harmonic transition-state theory on r2SCAN+rVV10//rev-vdW-DF2 run on CH3CH2OH* dissociation to CH2CH2OH* + H* on F/Ru(0001) with 11.8 F atoms/nm², simulation cell of 1.02 nm² in the surface plane (remark: the same calculation in rev-vdW-DF2 missed its lab check on clean surfaces' barriers; the barrier may be too high, as the path starts above the reactants' lowest state; any barrier to entering the layer is left out) finished: log10 γ (reaction probability per gas-phase collision with the surface, no blocking by the layer, 300 °C) = -4.5